a shorted capacitor of wurtzite AlN (0001) between MoSi2(110) electrodes, 8 cation planes thick, tetragonal MoSi2 strained to fit the film, abrupt single-domain model, polarized from bottom to top, with one N moved from the film's outermost layer into the electrode at the top interface, one per 75 Å², neutral cell by PBEsol with a finer k-mesh on r²SCAN+rVV10 geometries (remark: not checked against measurements; an electrode reconstructed; includes the electrode's rearranging) -> energy to move that N into the electrode 4.25 eV